{"formula": "BaSr2RhO5", "sg": "Immm", "case": "In substituting for Rh, 1 in 4", "xc": "GGA-PBEsol", "substitution energy [eV]": -0.6}
{"formula": "tetragonal La7BiSb2N2", "sg": "#139", "xc": "r²SCAN", "lattice constant a [Å]": 5.043, "c [Å]": 26.85}
{"formula": "tetragonal NiNbO4", "sg": "#109", "xc": "MACE-MPA-0 (machine-learned potential)", "volume per atom [A^3/atom]": 11}
{"formula": "BaCrNiAs2", "sg": "I-4m2", "case": "neutral Ba vacancy, 25-atom cell", "xc": "r²SCAN", "remark": "doubtful", "mean density of states in a window of roughly ±0.4 eV centred on EF [states/eV per atom]": 0.350, "spin polarization P close to the Fermi level [%]": 72.61, "total spin magnetic moment of the cell [μ_B]": 8, "maximum atom-resolved spin moment [μ_B]": 2.736}
{"formula": "tetragonal CdHg2ZnS4(100) slab", "sg": "#121", "case": "d_slab = 14.3 Å", "xc": "r²SCAN+SOC", "remark": "doubtful: it includes the strain energy of another functional's geometry", "surface energy σ [J/m2]": 0.7}
{"formula": "tetragonal LaIrSbO(100) slab", "sg": "#129", "case": "d_slab = 10.5 Å", "xc": "HSE", "remark": "doubtful", "vacuum work function [eV]": 3.6}
{"formula": "rhombohedral Ti2VMoC4", "sg": "#160", "xc": "MACE-MPA-0 (machine-learned potential)", "elastic stiffness constant C44 [GPa]": 227.7, "Hill-averaged Poisson ratio": 0.235, "vL (polycrystal) [km s⁻¹]": 9.643, "polycrystalline shear wave velocity [km s⁻¹]": 5.674, "Debye characteristic temperature from elastic data [K]": 870.9}
{"formula": "ScIn3Ga2N6", "sg": "P3m1", "case": "neutral Sc-on-Ga antisite (site 1 of 2), 36-atom cell, from the pure elements", "xc": "r²SCAN", "E_form [eV]": -2.9}
{"formula": "rhombohedral Co3Cu2(10-11) slab", "sg": "#166", "case": "d_slab = 8.5 Å", "xc": "optB88-vdW", "vacuum work function [eV]": 4.6}
{"formula": "InVO4-V", "case": "In-site Cu (Cu_In), site fraction 1/4", "xc": "DFT-LDA", "total spin magnetic moment of the cell [μ_B]": 1.997, "maximum atom-resolved spin moment [μ_B]": 0.761}
{"formula": "tetragonal NpAsTe(100) slab", "sg": "#129", "case": "d_slab = 6.1 Å", "xc": "GGA-PBEsol", "net magnetic moment μ [μB per atom]": 1.1}
{"formula": "cubic Zr7In", "sg": "#225", "case": "neutral interstitial Zr (Zr_i), 32-atom host supercell, In-rich regime", "xc": "PET-OMAD-S (machine-learned potential)", "E_form [eV]": 3.3}
{"formula": "Cs2SrCdAs2", "sg": "P-4m2", "case": "neutral As-on-Cd antisite, 48-atom cell", "xc": "PBE0", "computed largest energy gap near the Fermi level [eV]": 1.257, "computed HOMO-LUMO energy gap ΔEHL [eV]": 1.257, "total spin magnetic moment of the cell [μ_B]": 1, "maximum atom-resolved spin moment [μ_B]": 0.208}
{"formula": "tetragonal Cs3IrO4", "sg": "#139", "case": "Ir-site Rh (Rh_Ir), site fraction 1/4", "xc": "r²SCAN+rVV10", "total spin magnetic moment of the cell [μ_B]": 8, "maximum atom-resolved spin moment [μ_B]": 0.936}
{"formula": "monoclinic Mg2Zn3Al2", "sg": "#12", "xc": "HSE", "mean density of states in a window of roughly ±0.2 eV centred on EF [states/eV per atom]": 0.266}
{"formula": "SrAl3Si", "sg": "I4mm", "case": "Zn substituting for Si, 1 in 5", "xc": "r²SCAN", "lattice constant a [Å]": 4.435, "c [Å]": 10.75, "doped-site bond distance d_avg, averaged over the 5 nearest neighbours [Å]": 2.584, "relative change in volume per atom [%]": -0.245}
{"formula": "orthorhombic ordered Ta0.625Nb0.375W", "sg": "#35", "xc": "LDA+SOC", "mean density of states in a window of roughly ±0.4 eV centred on EF [states/eV per atom]": 0.747}
{"formula": "monoclinic La2Se3(001) slab", "sg": "#11", "case": "d_slab = 8.4 Å", "xc": "r²SCAN", "VBM depth below vacuum [eV]": 4.1}
{"formula": "orthorhombic ordered TiSi0.5Ge1.5", "sg": "#21", "xc": "PBEsol+DMFT", "max. long-lived d moment (PM state) [μ_B]": 0.094, "largest unscreened (instantaneous) d-shell local moment [μ_B]": 1.639}
{"formula": "hexagonal ScInAl(11-20) slab", "sg": "#187", "case": "d_slab = 11.6 Å", "xc": "HSE", "computed band gap [eV]": 0.0}
{"formula": "monoclinic PdPtNi2Si4", "sg": "#6", "xc": "WC", "mean density of states in a window of roughly ±0.4 eV centred on EF [states/eV per atom]": 0.315}
{"formula": "triclinic Ta10Nb3(010) slab", "sg": "#2", "case": "d_slab = 5.4 Å", "xc": "SG4", "mean density of states in a window of roughly ±0.2 eV centred on EF [states/eV per atom]": 1.589}
{"formula": "tetragonal Nb3B2(101) slab", "sg": "#127", "case": "d_slab = 5.8 Å", "xc": "BEEF-vdW", "mean density of states in a window of roughly ±0.2 eV centred on EF [states/eV per atom]": 0.690}
{"formula": "cubic Ti4Co7Ge6", "sg": "#229", "case": "Ge-site Sb (Sb_Ge), Sb doping level: 8.33%", "xc": "r²SCAN", "lattice constant a [Å]": 7.634, "doped-site bond distance d_avg, averaged over the 5 nearest neighbours [Å]": 2.477, "relative change in volume per atom [%]": 1.726}
{"formula": "monoclinic Ca3Ir2Ge4(010) slab", "sg": "#12", "case": "d_slab = 6.4 Å", "xc": "GGA-PBEsol", "mean density of states in a window of roughly ±0.2 eV centred on EF [states/eV per atom]": 0.474}
{"formula": "Cs2Rh2NiS4", "case": "film, in (110) orientation,, thickness ≈ 8 Å, indices referred to the ordered cell, O substituted for the outermost S", "xc": "HSE", "remark": "doubtful", "vacuum work function [eV]": 2.7}
{"formula": "rhombohedral Ta2Nb2TiC5", "sg": "#160", "case": "neutral Ta antisite on the Nb site (Ta_Nb) (site 1 of 2), 40-atom simulation cell, with respect to the elemental phases", "xc": "HSE", "remark": "doubtful: it includes the strain energy of another functional's geometry", "E_form [eV]": -0.1}
{"formula": "TiSn3S2Se6", "case": "S-site Te (Te_S) (next to 2 Sn and 1 Ti) in a sheet, Te doping level: 25%", "xc": "HSE", "remark": "doubtful", "VBM depth below vacuum [eV]": 6.3}
{"formula": "orthorhombic LaTi2AlO6", "sg": "#26", "case": "neutral O vacancy (V_O) (site 3 of 4), supercell size: 40 atoms", "xc": "r²SCAN", "mean density of states in a window of roughly ±0.4 eV centred on EF [states/eV per atom]": 0.461}
{"formula": "hexagonal ordered ZrBr1.5Cl1.5", "sg": "#189", "xc": "r²SCAN+rVV10", "computed largest energy gap near the Fermi level [eV]": 1.683, "computed HOMO-LUMO energy gap ΔEHL [eV]": 0.343}
{"formula": "triclinic Li4MoO5", "sg": "#2", "case": "O-site H (H_O) (site 2 of 5), site fraction 1/20", "xc": "HSE", "remark": "doubtful", "computed largest energy gap near the Fermi level [eV]": 2.093}
{"formula": "tetragonal MoCoGa(100) slab", "sg": "#107", "case": "d_slab = 11.0 Å", "xc": "GGA-PBEsol", "mean density of states in a window of roughly ±0.2 eV centred on EF [states/eV per atom]": 0.853, "spin polarization P close to the Fermi level [%]": -5.44, "maximum atom-resolved spin moment [μ_B]": 0.882}